Computed values

Q: What does transition-state theory on optB88-vdW//r2SCAN+rVV10 give for the reaction O-H* + AlMe2(OiPr) → O-AlMe2* + iPrOH (AlMe2(OiPr) = isopropoxodimethylaluminium) at a full inhibitor layer of (dimethylamino)trimethylsilane (bound by SiMe3(NMe2) + H* → SiC3H9* + C2H7N; 2.8 per nm²) on OH-terminated amorphous SiO2 (4.1 OH nm⁻²) (cell footprint 1.45 nm², gas pressure set to 10 Pa) (remark: not checked against measurements; one patch of a glass that a learned potential made; the slab has a lower form; with estimated vibrations)?
A: The Arrhenius activation energy of the reaction from the adsorbed state at 250 °C is 0.73 eV, the log10 of the rate constant from the adsorbed state in s⁻¹ at 250 °C is 2.0, the log10 of the reverse rate constant in s⁻¹ at 250 °C is 5.4 and the log10 of the reactive sticking probability at 250 °C is -8.9.